Computed values

Q: What does DFT (PBEsol) give for the band of the Si-N stretch of NH2 bonded to Hf and Si (mixed with the motion of the slab's own bonds; 5 modes per cell) at the reacting site before the step N-HfCl3* + N2H4 → N-HfCl2(NHNH2)* + HCl (earlier: HfCl4 binds at N-H and loses Cl as HCl) on β-Si<sub>3</sub>N<sub>4</sub>(0001) with NH<sub>2</sub> and NH coverages of 6.0 and 6.0 nm⁻² (lateral cell size 1.5 nm²)?
A: The bond length averaged over the stretching bonds is 1.764 Å.